[DFT-HSE06] Au7Rb3 [No. 65], r2SCAN-optimized geometry with lattice parameters a < c < b: ballistic-limit conductance per cross-sectional area, current crossing the (001) plane = 0.305 ×10¹⁵ S/m², ballistic-limit conductance per cross-sectional area, current crossing the (100) plane = 0.133 ×10¹⁵ S/m², ballistic-limit conductance per cross-sectional area, current crossing the (010) plane = 0.165 ×10¹⁵ S/m², ballistic-limit conductance per cross-sectional area, current crossing the (110) plane = 0.148 ×10¹⁵ S/m², ballistic-limit conductance per cross-sectional area, current crossing the (101) plane = 0.228 ×10¹⁵ S/m², ballistic-limit conductance per cross-sectional area, current crossing the (011) plane = 0.275 ×10¹⁵ S/m²
[r2SCAN with semicore states] amorphous InGaZnO4, O atom (bonded to 2 In, 1 Ga and 1 Zn at 1.91 to 2.25 Å), quenched, defect-free, sample ID 2 (remark: such values missed their lab check; a learned potential made the glass): C_Q(¹⁷O) = -2.50 MHz
[DFT-PBEsol] polar orthorhombic HfO2 [No. 29], Mn diffusing interstitially, path: the lowest for long-range travel along one line, charge +3 (remark: depends on the cell's size; the supercell may bias an open shell's anisotropy; not checked against measurements): dE_m/dε for in-plane biaxial strain, (001) plane (ε > 0 in tension) = -108 meV/%, dE_m/dε (uniaxial stress ∥ [100], tensile ε > 0) = -86 meV/%
[r2SCAN+rVV10] densified SiO2 glass, one Ar atom, at the transition state in the bottleneck of one simulation cell, within a ring of 8 Si and 8 O, centered 1.9 Å from the nearest atom of the unperturbed glass, shortest contact Ar···O 2.49 Å (remark: the glass is a bond-switching model): Ar Bader charge = -0.01 e, displacement of the most displaced atom of the amorphous host = 0.64 Å, glass-network distortion energy ΔE_dist = 0.78 eV
[optB88-vdW//rev-vdW-DF2] BHF on Mo(110) (remark: the same calculation in rev-vdW-DF2 missed its lab check): formation energy w.r.t. BH3(g) + HF(g) + H2(g) = -2.99 eV
[ωB97M-V/C-PCM//B3LYP-D4 with no outer waters and a literature proton hydration energy] reaction [Rh(H2O)6]³⁺ ⇌ [Rh(OH)(H2O)5]²⁺ + H⁺ in aqueous solution (remark: the same calculation in ωB97M-V/SMD missed its lab check): pK_a at 25 °C = -13.1
[rev-vdW-DF2] TiCl4* on Si-terminated TiSi2(021) (C49 phase, cell with a < c < b) (remark: this method missed its lab check): adsorption energy E_ads (negative = bound) = -0.44 eV, reaction energy of formation from solid titanium, gaseous HCl and gaseous H2 = -5.24 eV
[DFT-r2SCAN] Zr [P63/mmc], Ag migration by the interstitial mechanism (remark: this method missed its lab check): energy of the highest transition state relative to the substitutional impurity = 2.45 eV